Crystal  Space group  System  Functional  Remark  Result
Pb3Nb2SnO9  Pm  -  r²SCAN  doubtful  mh* (harmonic average over directions) 1.639 mₑ
In5 N6 Sc1  Pmm2, #25  in the In5AlN6 lattice  B3LYP  -  calculated minimum vertical band gap 1.631 eV
ordered ZrMo0.5W0.5Si4  C222, #21  -  PBE  -  calculated band gap 0.0 eV
InGa3Al2N6  Pm  -  HSE06@PBE  -  calculated minimum vertical band gap 2.670 eV